## AgBiMnTeO6 (P21), (011) surface
r²SCAN results
surface energy: 0.73 J/m2

## SnSrBa (Pnma)
HSE results
calculated band gap: 0.43 eV

## Nb2SiBAs2 (P-4m2)
r²SCAN results
volume: 14.8 Å³/atom

## CaTl2Te2 (R-3m), H interstitial defect (H(i))
r2SCAN, against HSE06's band edges results
defect's donor level, below the conduction-band bottom: 1.04 eV
defect's acceptor level, above the valence-band top: 0.06 eV
defect's deepest level, from the nearer band edge: 0.06 eV
formation energy of interstitial H⁺ at the valence-band top: 1.94 eV

## Au4Ti5 (P4/nmm)
r²SCAN results
formation energy: -0.42 eV/atom

## BeLi2O2 (Pna21)
an optimally tuned hybrid (PBE-based) results
calculated excess of the least direct gap over the band gap, by the optimally tuned hybrid: 0.00 eV
tuned share of exact exchange at short range: 34.8 %
spread of the Wannier function that it's tuned on: 0.90 Å²

## Ta2ReOs4GeB2 (P4/mbm), (110) surface
r²SCAN results
work function: 4.46 eV

## Hf5NbC6 (C2/m)
r²SCAN results
shear modulus: 205 GPa
Young's modulus: 487 GPa

## Ni5BeGe3 (P63/mcm)
r²SCAN results
bulk modulus: 181 GPa

## Mo5B5Sb (Cmmm)
r²SCAN results
formation energy: -0.41 eV/atom

## MnP2O7 (P-1)
r2SCAN+U results
shear modulus: 50 GPa
Young's modulus: 125 GPa

## Zr2Y2Ba3Si16N28 (Cmm2)
r²SCAN results
shear modulus: 122 GPa
Young's modulus: 304 GPa

## ZnPb2Ba2O7 (P-421m)
r²SCAN results
calculated band gap: 1.44 eV

## In7GdSe20 (P1)
r2SCAN+rVV10 results
remark: the magnetic order is undecided
largest atomic moment: 6.97 μB
magnetisation: 0.10 T
lead of parallel spins over the best other order: 0.0 meV per magnetic atom

## Ba3Ge2Si2Se (Pnma)
r²SCAN results
formation energy: -0.99 eV/atom

## Mg3BN3 (P63/mmc), neutral B vacancy, B-rich
r²SCAN results
formation energy: 5.91 eV